First-principles data

Compound	Space group	System	Functional	Remark	Result	measured
tetradymite-type Sb2SeTe2	R-3m	two-dimensional structure, layer number N = 1	LDA	-	cleavage energy E_cl 0.31 J m⁻²	-
zinc-blende ZnO	-	neutral Zn vacancy defect, O-rich limit, 32-atom supercell	LDA	doubtful: it includes the strain energy of another functional's geometry	E_f 2.88 eV	-
MoSSe	P-6m2	Se-site As, 1 out of 8	optB86b-vdW	doubtful: it includes the strain energy of another functional's geometry	substitutional energy 1.56 eV	-
HfZrSe2Te2	C2/m	sheet, 1 layer	rev-vdW-DF2	-	cleavage energy E_cl 0.33 J m⁻²	-
cadmium zinc telluride CdZnTe2	I-42d	-	PET-OMat-S (machine-learned potential)	-	atomic volume 32.8 Å³/atom	-
potassium chloride KCl	-	(001)-oriented surface, 6.2-Å-thick slab	HSE06	-	conduction band minimum below the vacuum level 1.06 eV	KCl (Fm-3m): electron affinity = 0.38 eV (single crystal, additively coloured crystal with K colloids, 300-450 C, assuming metal work function 2.2 eV, electronic conductivity temperature dependence)
yttrium indium nitride Y4InN5	Immm	(010)-oriented surface, 9.7-Å-thick slab	GGA-PBEsol	-	surface energy 1.05 J m⁻²	-
BeGePAs(11-20)	R3m	9.5-Å-thick slab	GGA-PBE	-	ionization energy 5.03 eV	-
BSbO4(100)	I-4	7.2-Å-thick slab	LDA	-	calculated band gap 2.64 eV	-
SrCa2Ga3Ge3H3	R3	-	GGA-PBEsol	-	ρ 4.727 g/cc; a-axis lattice constant 7.158 Å; unit-cell parameter c 14.20 Å; average distance between Ca and its 3 nearest neighbours 2.369 Å; average distance between Sr and its 3 nearest neighbours 2.489 Å	-
wurtzite MgTe	P63mc	neutral Mg vacancy, 36-atom cell, Te-rich	r²SCAN+D4	doubtful: it includes the strain energy of another functional's geometry	E_f 2.49 eV	-
CoNiSi4	P4/mmm	(101) surface, 12.3 Å film	GGA-PBE	-	electron work function 4.81 eV	-
fluorite-type CoSi2	Fm-3m	Ge substituting for Si, 25% Ge	revPBE	-	density of states within about 0.4 eV of the Fermi energy 0.380 states/eV per atom	-
Sb4S3Te3	-	Te-site Br (site 1 of 3) in a sheet, 1 out of 6	r²SCAN+D4	doubtful	M_tot per cell 0.333 Bohr magnetons; maximum spin magnetic moment on a single atom 0.026 Bohr magnetons	-
hexagonal-diamond Ge	P63/mmc	(11-20) surface, 8.0 Å film, hydrogen-capped	r²SCAN	-	calculated band gap 1.69 eV	-
YInScAlN4	Cm	-	r²SCAN	doubtful: it includes the strain energy of another functional's geometry	excess enthalpy over a mechanical mixture of Cm In2ScAlN4 and Cm Y2ScAlN4 32.23 meV per atom	-
L10 AuCu	P4/mmm	-	GGA-PBEsol	-	density of states within about 0.2 eV of the Fermi energy 0.298 states/eV per atom; average Fermi velocity 9.281 10⁵ m/s	-
VNbO4	P21/c	neutral O vacancy (next to 1 Nb and 2 V), 36-atom cell	GGA-PBEsol	-	avg. 1NN radial relaxation around the defect (+ outward, − inward) 0.230 Å; maximum change in position of a host atom 0.346 Å	-
tantalum boride TaB2	-	(11-20) thin film, ~9 Å thick, outermost Ta replaced by Mn	GGA-PBEsol	-	average nearest-neighbor distance 1.941 Å; thickness between the outermost atoms 7.651 Å; distance from a substituted site to the nearest host atom in the film 2.232 Å	-
ZnSiN2(11-20)	P3m1	9.2-Å-thick slab	GGA-PBE	-	conduction band minimum below the vacuum level 4.10 eV	-
delta-GaSe	-	two-dimensional structure, 3-layer slab	PBE0@PBE	-	conduction band minimum below the vacuum level 3.26 eV	GaSe (phase not stated): electron affinity = 3.35 eV
monoclinic AlNbO4	-	-	SevenNet-0 (machine-learned potential)	-	atomic volume 12.2 Å³/atom	-
HfZr3V2Re6 intermetallic	P3m1	-	GGA-PBE	-	density of states within about 0.4 eV of the Fermi energy 0.810 states/eV per atom; excess enthalpy over a mechanical mixture of P63/mmc Hf2VRe3 and P63/mmc Zr2VRe3 -0.077 meV per atom	-
Pt4SeS7	-	sheet	HSE06@PBE	-	calculated band gap 2.37 eV	-